DFT results

[r2SCAN+U] cobalt indium tin oxide Co2InSnO6 [R3, #146], at a temperature of 300 K: a-axis phonon thermal conductivity κph = 14 W m-1 K-1, κph ∥ b = 14 W m-1 K-1, κL,c = 13 W m-1 K-1
[r2SCAN] Sr2B2O5 [P21/c, #14], at a temperature of 600 K: κ_lat = 1.3 W m-1 K-1, isotopically pure lattice thermal conductivity = 1.4 W m-1 K-1, lattice thermal conductivity at a crystallite size of 100 nm = 1.2 W m-1 K-1, lattice component of thermal diffusivity = 0.52 mm²/s, constant-volume volumetric heat capacity ρc_v = 2.59 MJ/(m³ K), heat-capacity-weighted anharmonic linewidth (% of frequency) = 6.6
[r2SCAN+U] spinel ZnCo2O4, at a temperature of 300 K: κ_lat = 62 W m-1 K-1, isotopically pure lattice thermal conductivity = 65 W m-1 K-1, lattice thermal conductivity at a crystallite size of 100 nm = 23 W m-1 K-1, lattice component of thermal diffusivity = 21 mm²/s, constant-volume volumetric heat capacity ρc_v = 3.02 MJ/(m³ K), heat-capacity-weighted anharmonic linewidth (% of frequency) = 0.31
[r2SCAN] ThWO4(TeO3) [P21/c], at 300 K: a-axis phonon thermal conductivity κph = 2.6 W m-1 K-1, κph ∥ b = 1.6 W m-1 K-1, κL,c = 1.4 W m-1 K-1